{"formula": "La2B4O8BrCl", "sg": "P1, No. 1", "xc": "AM05", "excess enthalpy over a mechanical mixture of P-1 LaB2O4Cl and P-1 LaB2O4Br [meV atom⁻¹]": 1.348}